First-principles data

* lithium technetium oxide (Li6Tc4O17) (space group #148): r2SCAN meta-GGA total magnetic moment per atom 0.00 μB/atom
* CaOs2B2 (space group Fddd): r2SCAN meta-GGA ΔE_f -0.30 eV per atom
* S3O5F4 (space group #1): r2SCAN+D4 crystallographic density D_x 2.32 g/cm³
* Fe4O3F5 (space group #63): r2SCAN+U total magnetic moment per atom 0.08 μB/atom
* TlHg2AsBr2 (space group I-42d): r2SCAN+rVV10 average volume per atom 30.9 Å^3/atom
* CsPF6He2 (space group #225): r2SCAN0 average volume per atom 19.5 Å^3/atom
* potassium barium ruthenium oxide (KBaRuO4) (space group #12): r2SCAN meta-GGA ΔE_f -1.90 eV per atom
* NaFe2P2O8 (space group #51): r2SCAN+U computed band gap 0.00 eV
* intermetallic CsRh3Pb3 (space group #166): r2SCAN meta-GGA crystallographic density D_x 8.36 g/cm³, energy above the convex hull of competing phases 332 meV/atom, energy of cohesion 3.50 eV per atom, density of states at the Fermi level 0.98 per eV per atom
* Sr2Pt (space group Pa-3): DFT (PBE) total magnetic moment per atom 0.00 μB/atom
* KGaH2 (space group Cmcm): r2SCAN meta-GGA ΔE_f -0.31 eV per atom
* zirconium platinum germanide (ZrPtGe) (space group #62): HSE06 hybrid DFT total magnetic moment per atom 0.00 μB/atom